Calculated properties

Q: What does vdW-DF2 give for Al substituting for Ga (4-fold site) in ScIr2Ga7 [Fmmm] (1 in 21) (remark: doubtful: it includes the strain energy of another functional's geometry)?
A: The energy of substitution is -0.58 eV.

Task: estimate the DFT-PBEsol result for orthorhombic TiV2Mn(100) surface [Immm] (4.4 Å thin film) (remark: doubtful).
Answer: mean nearest-neighbour distance 2.443 Å, film thickness measured between the outermost atomic centers 2.904 Å and shortest interatomic distance 2.383 Å

Q: What does DFT-HSE06 give for trigonal TiNiAl2(11-20) surface [P3m1] (7.0 Å thin film)?
A: The calculated electronic band gap is 0.00 eV.

Q: What does N12 give for orthorhombic CdSnHg2Se4(010) surface [Pmn21] (15.0 Å thin film)?
A: The electron affinity is 3.48 eV.

Q: What does DFT (LDA) give for C_{H} (9-fold site) in hexagonal PuH3 [P63/mmc] (5.56% C substitution) (remark: not the ground state)?
A: The mean density of states in a window of roughly ±0.4 eV centred on EF is 1.383 states/eV per atom, the spin polarisation near the Fermi level is 96.93 %, the net magnetic moment of the simulation cell (spin only) is 26.76 μB and the max. atomic spin moment ms is 3.850 μB.

Q: What does DFT-PBEsol give for Ti substituting for Hf (site 1 of 2) in Hf2InC [R3m] (1 in 14)?
A: The mean density of states in a window of roughly ±0.4 eV centred on EF is 0.316 states/eV per atom.

Q: What does DFT-PBEsol give for hexagonal MnAu3(0001) surface [P63/mmc] (11.7 Å thin film) (remark: not the ground state; doubtful)?
A: The spin polarisation near the Fermi level is -37.04 %.

Task: estimate the MS1 result for a two-dimensional structure of rhombohedral MgI2 [R-3m] (layer number N = 1).
Answer: electron affinity 2.35 eV

Q: What does DFT-HSE06 give for orthorhombic K2VCl3F [Immm] (remark: not the ground state)?
A: The calculated widest gap in the density of states around EF is 3.163 eV, the calculated energy separation between the highest filled and lowest empty states is 3.163 eV and the max. atomic spin moment ms is 2.404 μB.

Q: What does DFT-PBEsol give for tetragonal Mg2Pd5PtB [I4mm]?
A: The V/N is 14.3 Å³/atom.

Q: What does DFT-PBEsol give for Rh_{Au} in cubic Nb3Au [Pm-3n] (substituted fraction x = 1/8)?
A: The mean density of states in a window of roughly ±0.4 eV centred on EF is 1.123 states/eV per atom.

Task: estimate the DFT-HSE06 result for tetragonal HfZrAg(110) surface [I4mm] (11.3 Å thin film).
Answer: mean density of states in a window of roughly ±0.2 eV centred on EF 0.875 states/eV per atom

Q: What does revTPSS give for a two-dimensional structure of WTe2?
A: The electron affinity is 3.81 eV.

Task: estimate the r2SCAN+SOC result for the (110) surface of LuAlSi [Cmcm] (14.7 Å film) (remark: doubtful: it includes the strain energy of another functional's geometry).
Answer: surface formation energy 1.58 J/m2

Q: What does DFT-HSE06 give for orthorhombic Pd4Au5 [Immm] (remark: doubtful: it includes the strain energy of another functional's geometry)?
A: The ΔEf is -0.11 eV atom⁻¹.

Task: estimate the DFT-r2SCAN result for tetragonal BeCN2 [I-4m2].
Answer: electron effective mass m* 0.74 m_e